Simulation summary

1T-ZrS2 (P-3m1), Nb on Zr's site, in the growth that favours it most by r²SCAN+rVV10 with HSE06 band edges -> ΔHf (EF = E_VBM + Eg/2) 0.55 eV
YNi₂Al₃ (No. 191), (101̄0) surface plane, outermost layer 2 Al, subsurface Ni by r²SCAN -> workfunction 4.59 eV